DFT results

- gas-phase dissociative ionization e⁻ + SnMe3(NHMe) → SnMe2(NHMe)⁺ + CH3 + 2 e⁻: r2SCAN-D4//ωB97X-D3(BJ) (remark: not checked against measurements) thermochemical threshold energy at 0 K 8.65 eV
- the gas-phase dissociative ionization e⁻ + MoO(OMe) → MoO + OCH3⁺ (rearranged) + 2 e⁻: CCSD(T)//ωB97X-D3(BJ) (remark: not checked against measurements; some of this molecule's thresholds have a large triples correction) thermochemical threshold energy at 0 K 11.77 eV
- gas-phase CH⁺ formation via e⁻ + C₄H₂ → CHCC + CH⁺ + 2e⁻, parent molecule: butadiyne: CCSD(T)//ωB97X-D3(BJ) thermochemical threshold energy at 0 K 19.32 eV
- dissociative attachment process e + RuBr₄ → Br⁻ + RuBr₃ in the gas phase: r2SCAN-D4//ωB97X-D3(BJ) (remark: not checked against measurements) thermochemical threshold energy at 0 K -1.09 eV